According to HSE06 (relaxed in HSE06), H_i defect in amorphous In-Ga-Zn oxide, cation ratio In:Ga:Zn = 4:1:1 (structure 3, 174 atoms per cell, E_F = E_C, μ = ½E(H2)) (remark: a learned potential made the glass; the activation energy is too high, to judge by measurements) has a formation energy of the most stable site plus percolation barrier for migration, charge +1 of -0.05 eV.

At the r2SCAN level, interstitial H in amorphous In-Si-Zn oxide (In:Si:Zn = 3:1:2) (145-atom sample no. 5, Fermi level at the conduction band minimum, against ½H2) (remark: a learned potential made the glass; the activation energy is too high, to judge by measurements on In-Ga-Zn oxides) shows a formation energy of the most stable site plus percolation barrier for migration, charge +1 of -0.05 eV.

According to r2SCAN, H_i defect in amorphous In-Ga-Sn oxide, cation ratio In:Ga:Sn = 4:1:1 (structure 4, 155 atoms per cell, E_F = E_C, μ = ½E(H2)) (remark: a learned potential made the glass; the activation energy is too high, to judge by measurements on In-Ga-Zn oxides) has a formation energy of the most stable site plus percolation barrier for migration, charge +1 of -0.23 eV.

At the HSE06 (relaxed in HSE06) level, interstitial H in amorphous In-Ga-Mg oxide (In:Ga:Mg = 1:1:1) (154-atom sample no. 4, Fermi level at the conduction band minimum, against ½H2) (remark: a learned potential made the glass; the activation energy is too high, to judge by measurements on In-Ga-Zn oxides) shows a formation energy of the most stable site plus percolation barrier for migration, charge +1 of 0.71 eV.

At the HISS level, interstitial H in amorphous In2O3 (mean over samples, Fermi level at the conduction band minimum, against ½H2) (remark: a learned potential made the glass; the activation energy is too high, to judge by measurements) shows a formation energy of the most stable site plus percolation barrier for migration, charge +1 of 0.03 eV.

At the HSE06 level, H interstitial in amorphous Sn-Zn-O (Sn:Zn = 1:2) (structure 5, 154 atoms per cell, E_F = E_C, μ = ½E(H2)) (remark: a learned potential made the glass; the activation energy is too high, to judge by measurements on In-Ga-Zn oxides) shows a formation energy of the most stable site plus percolation barrier for migration, charge +1 of 0.17 eV.

According to DD-PBE0, interstitial H in amorphous SnO2 (156-atom sample no. 6, Fermi level at the conduction band minimum, against ½H2) (remark: a learned potential made the glass; the activation energy is too high, to judge by measurements on In-Ga-Zn oxides) has a formation energy of the most stable site plus percolation barrier for migration, charge +1 of -0.20 eV.

According to HSE06, H_i defect in amorphous In-Ga-Zn oxide, cation ratio In:Ga:Zn = 2:1:1 (structure 3, 171 atoms per cell, E_F = E_C, μ = ½E(H2)) (remark: a learned potential made the glass; the activation energy is too high, to judge by measurements) has a formation energy of the most stable site plus percolation barrier for migration, charge +1 of 0.12 eV.